{"formula": "Al2 Ga1 Zr1", "sg": "I4/mmm, tetragonal", "case": "neutral Ga antisite on the Al site (GaAl), 36-atom supercell", "xc": "DFT (r2SCAN)", "mean outward shift of the defect site's first shell of neighbours [Å]": 0.009, "largest shift of a host atom [Å]": 0.061}
{"formula": "Ga2 In1 Te4", "sg": "I4̄, tetragonal", "case": "neutral Te vacancy (VTe), 35-atom supercell", "xc": "DFT-PBEsol", "mean outward shift of the defect site's first shell of neighbours [Å]": -0.765, "largest shift of a host atom [Å]": 0.838}
{"formula": "Cu4 Nb1 Pt1", "sg": "F4̄3m, cubic", "case": "neutral Cu vacancy (VCu), 24-atom supercell", "xc": "DFT (r2SCAN)", "mean outward shift of the defect site's first shell of neighbours [Å]": -0.133, "largest shift of a host atom [Å]": 0.157}
{"formula": "half-Heusler NiMnSb", "case": "neutral Sb vacancy (VSb), 24-atom supercell", "xc": "DFT (r2SCAN)", "mean outward shift of the defect site's first shell of neighbours [Å]": 0.063, "largest shift of a host atom [Å]": 0.063}
{"formula": "Mg1 Ni1 O3", "sg": "R3̄, rhombohedral", "case": "neutral Ni vacancy (VNi), 40-atom supercell", "xc": "DFT (r2SCAN)", "mean outward shift of the defect site's first shell of neighbours [Å]": 0.165, "largest shift of a host atom [Å]": 0.221}
{"formula": "C4 O3 Ti8", "sg": "C2/m, monoclinic", "case": "neutral Ti vacancy (VTi) (next to 2 C and 3 O), 30-atom supercell", "xc": "DFT (r2SCAN)", "mean outward shift of the defect site's first shell of neighbours [Å]": 0.065, "largest shift of a host atom [Å]": 0.107}
{"formula": "CaZnSi", "sg": "P63/mmc", "case": "neutral Ca vacancy, 54-atom cell", "xc": "DFT (r2SCAN)", "mean outward shift of the defect site's first shell of neighbours [Å]": -0.023, "largest shift of a host atom [Å]": 0.096}
{"formula": "Bi3 La6 Sb1 Te2", "sg": "C2/m, monoclinic", "case": "neutral Bi vacancy (VBi) (site 2 of 2), 36-atom supercell", "xc": "DFT (r2SCAN)", "mean outward shift of the defect site's first shell of neighbours [Å]": 0.022, "largest shift of a host atom [Å]": 0.053}
{"formula": "Al2 Ba1 Pt2", "sg": "P4/nmm, tetragonal", "case": "neutral Al antisite on the Pt site (AlPt) (5-fold site), 30-atom supercell", "xc": "DFT (r2SCAN)", "mean outward shift of the defect site's first shell of neighbours [Å]": 0.168, "largest shift of a host atom [Å]": 0.233}
{"formula": "Na2BaSiSe4", "sg": "I-42m", "case": "neutral Se-on-Na antisite, 32-atom cell", "xc": "DFT (r2SCAN)", "mean outward shift of the defect site's first shell of neighbours [Å]": 0.104, "largest shift of a host atom [Å]": 0.827}
{"formula": "Ga1 In5 Y6", "sg": "C2/m, monoclinic", "case": "neutral Y vacancy (VY) (next to 2 Ga, 6 In and 6 Y), 36-atom supercell", "xc": "DFT (r2SCAN)", "mean outward shift of the defect site's first shell of neighbours [Å]": -0.070, "largest shift of a host atom [Å]": 0.253}
{"formula": "Ca4 Mg1 Sn3", "sg": "C2/c, monoclinic", "case": "neutral Ca antisite on the Sn site (CaSn) (next to 8 Ca and 2 Sn), 32-atom supercell", "xc": "DFT-PBEsol", "mean outward shift of the defect site's first shell of neighbours [Å]": 0.164, "largest shift of a host atom [Å]": 0.336}
{"formula": "Ba1 F8 Sr2 Zn1", "sg": "P2/m, monoclinic", "case": "neutral Sr vacancy (VSr), 36-atom supercell", "xc": "DFT (r2SCAN)", "mean outward shift of the defect site's first shell of neighbours [Å]": 0.266, "largest shift of a host atom [Å]": 0.501}
{"formula": "S5 Se1 Te1 Zn7", "sg": "R3m, rhombohedral", "case": "neutral Zn vacancy (VZn) (site 6 of 7), 42-atom supercell", "xc": "DFT (r2SCAN)", "mean outward shift of the defect site's first shell of neighbours [Å]": -0.014, "largest shift of a host atom [Å]": 0.173}
{"formula": "Heusler NbCo₂Al", "sg": "Fm3̄m, cubic", "case": "neutral Nb antisite on the Co site (NbCo), 32-atom supercell", "xc": "DFT-PBEsol", "mean outward shift of the defect site's first shell of neighbours [Å]": 0.063, "largest shift of a host atom [Å]": 0.070}
{"formula": "Na2LaTlI6", "sg": "R3", "case": "neutral I vacancy (site 2 of 2), 30-atom cell", "xc": "DFT (r2SCAN)", "mean outward shift of the defect site's first shell of neighbours [Å]": -0.287, "largest shift of a host atom [Å]": 1.580}
{"formula": "In5 Pd1 Y3", "sg": "P31m, trigonal", "case": "neutral In antisite on the Y site (InY), 27-atom supercell", "xc": "DFT (r2SCAN)", "mean outward shift of the defect site's first shell of neighbours [Å]": 0.017, "largest shift of a host atom [Å]": 0.094}
{"formula": "ordered SrMg₂Sn₀.₅Ge₁.₅", "sg": "P4̄m2, tetragonal", "case": "neutral Mg vacancy (VMg) (site 3 of 3), 30-atom supercell", "xc": "DFT (r2SCAN)", "mean outward shift of the defect site's first shell of neighbours [Å]": -0.278, "largest shift of a host atom [Å]": 0.720}
{"formula": "YRh2PdGa4", "sg": "R-3m", "case": "neutral Ga-on-Pd antisite, 32-atom cell", "xc": "DFT (r2SCAN)", "mean outward shift of the defect site's first shell of neighbours [Å]": 0.044, "largest shift of a host atom [Å]": 0.063}
{"formula": "Ca1 Cs2 Se2", "sg": "C2/c, monoclinic", "case": "neutral Cs vacancy (VCs), 30-atom supercell", "xc": "DFT-PBEsol", "mean outward shift of the defect site's first shell of neighbours [Å]": -0.046, "largest shift of a host atom [Å]": 0.493}
{"formula": "Co1 Cu1 O3", "sg": "R3̄, rhombohedral", "case": "neutral Co antisite on the Cu site (CoCu), 40-atom supercell", "xc": "DFT (r2SCAN)", "mean outward shift of the defect site's first shell of neighbours [Å]": -0.075, "largest shift of a host atom [Å]": 0.087}
{"formula": "Ga1 In5 Se6", "sg": "P3m1, trigonal", "case": "neutral In vacancy (VIn) (site 2 of 5), 36-atom supercell", "xc": "r2SCAN+D3(BJ)", "mean outward shift of the defect site's first shell of neighbours [Å]": -0.773, "largest shift of a host atom [Å]": 1.367}
{"formula": "sodium peroxide", "sg": "Cmce, orthorhombic", "case": "neutral Na vacancy (VNa), 32-atom supercell", "xc": "DFT (r2SCAN)", "mean outward shift of the defect site's first shell of neighbours [Å]": 0.083, "largest shift of a host atom [Å]": 0.158}
{"formula": "KNdW2O8", "sg": "C2/m", "case": "neutral O vacancy (site 4 of 5), 24-atom cell", "xc": "DFT-PBEsol", "mean outward shift of the defect site's first shell of neighbours [Å]": 0.306, "largest shift of a host atom [Å]": 0.381}